Mn(EtCp)2 adsorbed on α-cristobalite SiO2(101) with 4.9 single silanols per nm², coverage 0.61 per nm², intact | r²SCAN+rVV10 | shortest bond from adsorbate Mn to surface O: 2.62 Å | largest change in Mn-C bond length on adsorption: 0.116 Å